Computed values

Task: estimate the harmonic transition-state theory on r²SCAN+rVV10//rev-vdW-DF2 result for the reaction cyclo[CCCHCHCH]* → CCHCHCHC* on Al-terminated γ-TiAl(110) (remark: the same calculation in rev-vdW-DF2 missed its lab check on barriers; the slab's lower magnetic state isn't used).
Answer: log10 of the forward rate constant in s⁻¹ at 200 °C 10.9, log10 of the forward rate constant in s⁻¹ at 300 °C 11.3, log10 of the forward rate constant in s⁻¹ at 400 °C 11.6 and 300 °C reverse rate constant, log10(k/s⁻¹) 5.7

Task: estimate the harmonic transition-state theory on rev-vdW-DF2 result for splitting of chemisorbed CH3CH into adsorbed CH3C and a hydrogen adatom on Si-terminated C54-type TiSi2(111) (remark: this method missed its lab check on barriers).
Answer: log10 of the forward rate constant in s⁻¹ at 200 °C 8.1, log10 of the forward rate constant in s⁻¹ at 300 °C 9.0, log10 of the forward rate constant in s⁻¹ at 400 °C 9.6 and common logarithm of the rate constant of the back reaction in s⁻¹ per site, at 300 °C and unit coverages 8.6